Simulation summary

crystal; symmetry; theory; size of the largest magnetic moment inside any nitrogen atomic sphere [Bohr magnetons]
C₁₅H₁₆N₅O₃; P1̄; HSE; 0.17